Computed values

[scalar-relativistic Hartree-Fock] neutral I atom interacting with a neutral Hf atom in vacuum, energy: CM frame, scattering: classical, potential: repulsive part, state: lowest found (remark: not checked against measurements): diffusion cross-section Q⁽¹⁾ at E = 100 eV = 6.03 Å², diffusion cross-section Q⁽¹⁾ at E = 300 eV = 3.77 Å², diffusion cross-section Q⁽¹⁾ at E = 1000 eV = 2.10 Å², diffusion cross-section Q⁽¹⁾ at E = 3000 eV = 1.18 Å²
[r²SCAN+rVV10] amorphous Al2O3 with a surface OH density of 7.2 nm⁻², Ga atom (bonded to 3 Cl, and to O of the surface) of intact adsorbed GaCl3, surface coverage 0.90 nm⁻² (remark: one small patch, and a learned potential made the glass; the surface is metastable, as it has a lower form; a bond of the surface opens): smallest bond length d(Ga–Cl) = 2.14 Å, longest Ga–Cl bond length = 2.18 Å, bond length between adsorbate Ga and surface O = 1.90 Å, vertical distance above the highest heavy atom of the adsorbate-free surface = 0.9 Å